As4N6O (Pnnm)
functional: r2SCAN meta-GGA
volume: 15.9 Å³/atom

MgCd5S3Te3 (P3m1)
functional: GGA-PBEsol
volume: 29.1 Å³/atom

ordered Ge0.8Si0.2C (Cm), +0.5% uniaxial strain along [010]
functional: MACE-MPA-0 (machine-learned potential)
volume: 12.1 Å³/atom

SrPd2In (R-3m)
functional: GGA-PBEsol
volume: 23.4 Å³/atom